Co(acac)2 adsorbed on Si-terminated CoSi2(111), acac: acetylacetonate by RPBE//rev-vdW-DF2 (remark: the same calculation in rev-vdW-DF2 missed its lab check) => energy of adsorption (negative = exothermic) 0.68 eV, energy of formation from Co(s), CH<sub>4</sub>(g), H<sub>2</sub>O(g) and H<sub>2</sub>(g) 13.73 eV
adsorption of Co(acac)2 on bare Cu(111), molecular adsorbate, areal density 0.67 nm⁻² by r2SCAN+rVV10 (remark: this method missed its lab check) => adsorption energy, defined as E(adsorbate/surface) − E(surface) − E(free adsorbate) -1.99 eV
Cu(hfac)2 adsorbed on Al-terminated θ-CuAl2(001) precovered with 0.5 hfac per nm², 1.83 nm² cell, hfac: hexafluoroacetylacetonate by r2SCAN+rVV10//rev-vdW-DF2 (remark: the same calculation in rev-vdW-DF2 missed its lab check on clean surfaces; an adsorbed state may be short-lived; it may split as it lands) => energy of adsorption (negative = exothermic) -6.39 eV, weakening of adsorption relative to the clean surface (positive if weaker) 0.11 eV
SiPh(OMe)3 adsorbed on α-cristobalite SiO2(101) with 2.4 OSiMe3 and 2.4 OH per nm², coverage 0.61 per nm², intact by ωB97M-V//r2SCAN+rVV10 (remark: not checked against measurements; one of several forms of this termination) => adsorption energy, defined as E(adsorbate/surface) − E(surface) − E(free adsorbate) -0.96 eV
CH<sub>3</sub>NCCH<sub>2</sub> adsorbed on the Al/Sc-terminated Al<sub>3</sub>Sc(111) surface by r2SCAN+rVV10//rev-vdW-DF2 (remark: the same calculation in rev-vdW-DF2 missed its lab check) => energy of adsorption (negative = exothermic) -2.73 eV, reaction energy to form it from the gases CH<sub>4</sub>, NH<sub>3</sub> and H<sub>2</sub> 2.96 eV
H<sub>2</sub>S on am-HfO<sub>2</sub> with a surface OH concentration of 6.7×10¹⁴ cm⁻², molecular adsorbate, areal density 0.84 nm⁻² by RPA+rSE@PBEsol//r2SCAN+rVV10 (remark: not checked against measurements; one small patch, and a learned potential made the glass) => adsorption energy, defined as E(adsorbate/surface) − E(surface) − E(free adsorbate) -0.65 eV
HBr on an unpassivated Si<sub>0.5</sub>Ge<sub>0.5</sub>(100) film surface, buckled dimers, primitive (2×2) reconstruction, molecular adsorbate, areal density 0.82 nm⁻² by r2SCAN+rVV10 (remark: this method missed its lab check; one random arrangement of the alloy; at best metastable, as a reacted form is lower in r2SCAN+rVV10) => adsorption energy, defined as E(adsorbate/surface) − E(surface) − E(free adsorbate) -0.38 eV
CO on O/Ir(111) at an O precoverage of 5.8 atoms/nm², supercell area of 1.03 nm² by optB88-vdW//rev-vdW-DF2 (remark: the same calculation in rev-vdW-DF2 missed its lab check on clean surfaces) => energy of adsorption (negative = exothermic) -2.07 eV, weakening of adsorption relative to the clean surface (positive if weaker) 0.06 eV
O<sub>2</sub> adsorbate on Ru(0001) precovered with acetylacetonate (acac) at an areal density of 1.9 nm⁻², 1.59 nm² cell, acac: acetylacetonate by optB88-vdW//rev-vdW-DF2 (remark: the same calculation in rev-vdW-DF2 missed its lab check on clean surfaces; an adsorbed state may be short-lived) => energy of adsorption (negative = exothermic) -2.54 eV
NbCl<sub>5</sub> adsorbed on hydroxylated anatase TiO<sub>2</sub>(001) with 4.7 × 10¹⁴ terminal OH per cm², molecular adsorbate, areal density 0.78 nm⁻² by RPBE-D3//r2SCAN+rVV10 (remark: not checked against measurements; the real surface's reconstruction is left out) => adsorption energy, defined as E(adsorbate/surface) − E(surface) − E(free adsorbate) -1.24 eV
BMe3 adsorbed on bare Ge(100), with buckled dimers (p(2×2)), molecular adsorbate, areal density 0.78 nm⁻² by r2SCAN+rVV10 (remark: this method missed its lab check) => adsorption energy, defined as E(adsorbate/surface) − E(surface) − E(free adsorbate) -0.48 eV
AlCl3 adsorbed on GaN(0001), with three Cl for every four top Ga atoms, coverage 0.95 per nm², intact by rev-vdW-DF2//r2SCAN+rVV10 (remark: not checked against measurements; the slab has an unscreened polarization field; counts from the monomer, though the vapour can be largely dimers) => adsorption energy, defined as E(adsorbate/surface) − E(surface) − E(free adsorbate) -0.49 eV
N<sub>2</sub> on TiN(111) with θ(O) = 1 ML in the next N lattice positions and θ(H) = 1/3 ML on top of the O, molecular adsorbate, areal density 1.08 nm⁻² by vdW-DF2 (remark: not checked against measurements; an idealized termination) => adsorption energy, defined as E(adsorbate/surface) − E(surface) − E(free adsorbate) -0.19 eV
Ta((CH3)3CN)(N(CH3)2)3 adsorbed on Al-terminated Al3Ta(110) precovered with 15.1 H per nm², supercell area of 1.86 nm² by optB88-vdW//rev-vdW-DF2 (remark: the same calculation in rev-vdW-DF2 missed its lab check on clean surfaces) => energy of adsorption (negative = exothermic) -1.35 eV
SiMeCl3 adsorbed on bare W(110), coverage 0.88 per nm², intact by rev-vdW-DF2 (remark: the same calculation in r2SCAN+rVV10 missed its lab check; at best metastable, as a reacted form is lower in r2SCAN+rVV10) => adsorption energy, defined as E(adsorbate/surface) − E(surface) − E(free adsorbate) -0.64 eV
Cl<sub>2</sub> on mono-F-terminated Si(100)-(2×1), both dimer atoms carrying one F each, molecular adsorbate, areal density 0.85 nm⁻² by rev-vdW-DF2//r2SCAN+rVV10 (remark: not checked against measurements; at best metastable, as a reacted form is lower in r2SCAN+rVV10) => adsorption energy, defined as E(adsorbate/surface) − E(surface) − E(free adsorbate) -0.17 eV
adsorbed SiHCl<sub>3</sub> on Mo(111) by rev-vdW-DF2 (remark: this method missed its lab check; some starts fell apart, so it may be short-lived) => energy of adsorption (negative = exothermic) -0.71 eV, reaction energy to form it from the gases HCl, SiH<sub>4</sub> and H<sub>2</sub> -3.13 eV
SiHCl<sub>3</sub> adsorbate on IrSi(011) with Si termination, indexed with axes b < a < c by r2SCAN+rVV10//rev-vdW-DF2 (remark: the same calculation in rev-vdW-DF2 missed its lab check) => energy of adsorption (negative = exothermic) -0.54 eV, reaction energy to form it from the gases HCl, SiH<sub>4</sub> and H<sub>2</sub> -3.08 eV
TiBr4 adsorbed on hydroxylated α-Al2O3(0001), with 15.3 bridging OH per nm², coverage 0.73 per nm², intact by rev-vdW-DF2//r2SCAN+rVV10 (remark: not checked against measurements) => adsorption energy, defined as E(adsorbate/surface) − E(surface) − E(free adsorbate) -1.29 eV
Cl2 adsorbed on bare β-Ga2O3(010), coverage 0.73 per nm², intact by ωB97M-V//r2SCAN+rVV10 (remark: not checked against measurements; the surface is metastable, as it has a lower form; at best metastable, as a reacted form is lower in r2SCAN+rVV10) => adsorption energy, defined as E(adsorbate/surface) − E(surface) − E(free adsorbate) -0.56 eV
1,2,4-triazole adsorbed on amorphous Si3N4 with 4.3 NH2 and 4.3 NH per nm², molecular adsorbate, areal density 0.86 nm⁻² by RPBE-D3//r2SCAN+rVV10 (remark: not checked against measurements; one small patch, and a learned potential made the glass; the surface is metastable, as it has a lower form) => adsorption energy, defined as E(adsorbate/surface) − E(surface) − E(free adsorbate) -1.03 eV
CO adsorbed on Rh(111) precovered with 6.0 O per nm², 1.01 nm² cell by r2SCAN+rVV10//rev-vdW-DF2 (remark: the same calculation in rev-vdW-DF2 missed its lab check on clean surfaces; the slab's lower magnetic state isn't used) => energy of adsorption (negative = exothermic) -2.12 eV, weakening of adsorption relative to the clean surface (positive if weaker) 0.18 eV
H<sub>2</sub> on Si-terminated C54-TiSi<sub>2</sub>(111) by rev-vdW-DF2 (remark: this method missed its lab check) => energy of adsorption (negative = exothermic) -0.05 eV
AlCl3 on bare wurtzite-structured ZnO(10-10), coverage 0.75 per nm², intact by RPA+rSE@PBEsol//r2SCAN+rVV10 (remark: not checked against measurements; counts from the monomer, though the vapour can be largely dimers) => adsorption energy, defined as E(adsorbate/surface) − E(surface) − E(free adsorbate) -3.58 eV
SiH<sub>2</sub>Br<sub>2</sub> adsorbed on the Si-terminated NbSi<sub>2</sub>(10-12) surface by rev-vdW-DF2 (remark: this method missed its lab check; some starts fell apart, so it may be short-lived) => energy of adsorption (negative = exothermic) -1.05 eV, reaction energy to form it from the gases HBr, SiH<sub>4</sub> and H<sub>2</sub> -2.57 eV
atomic Cl adsorbed on Si-terminated tetragonal MoSi2(112) precovered with 4.8 Si per nm², 1.24 nm² cell by r2SCAN+rVV10//rev-vdW-DF2 (remark: the same calculation in rev-vdW-DF2 missed its lab check on clean surfaces; an adsorbed state may be short-lived) => energy of adsorption (negative = exothermic) -3.81 eV, weakening of adsorption relative to the clean surface (positive if weaker) 0.07 eV
trisilylamine adsorbed on bare rutile SnO2(110), molecular adsorbate, areal density 0.78 nm⁻² by ωB97M-V//r2SCAN+rVV10 (remark: not checked against measurements; depends on the slab's thickness; at best metastable, as a reacted form is lower in r2SCAN+rVV10) => adsorption energy, defined as E(adsorbate/surface) − E(surface) − E(free adsorbate) -1.86 eV
RuCp2 adsorbed on a free monolayer of MoS2, with one top S in 16 missing, molecular adsorbate, areal density 0.72 nm⁻² by r2SCAN+rVV10 (remark: not checked against measurements; the gap nearly closes, so it's sensitive to the cell and method) => adsorption energy, defined as E(adsorbate/surface) − E(surface) − E(free adsorbate) -0.55 eV